First-principles data

At the r2SCAN+D3(BJ) level, AgCl4Cu3 [P-43m] shows a hole effective mass (harmonic mean over directions) of 1.086 m_0.
According to PBEsol, BaHfO6SrTi [I-4] (remark: doubtful) has a hole effective mass (harmonic mean over directions) of 1.376 m_0.
According to rVV10, a free-standing 2D crystal of In2SSe [R3m] (1 monolayer) has a hole effective mass (harmonic mean over directions) of 4.149 m_0.
According to LDA, CGeO2Si [C2221] has a hole effective mass (harmonic mean over directions) of 0.979 m_0.
According to revTPSS, a free-standing 2D crystal of AuBr [P42/ncm] (2-layer stack) (remark: doubtful) has a hole effective mass (harmonic mean over directions) of 0.386 m_0.
According to LDA, HfO6PbSrTi [I-4] (remark: doubtful) has a hole effective mass (harmonic mean over directions) of 1.272 m_0.
At the r2SCAN level, NbO10V3 [Pm] (remark: doubtful) shows a hole effective mass (harmonic mean over directions) of 4.744 m_0.
At the PBE+D3(BJ) level, a free-standing 2D crystal of Ga2SSe [Cm] (4-layer stack) shows a hole effective mass (harmonic mean over directions) of 4.324 m_0.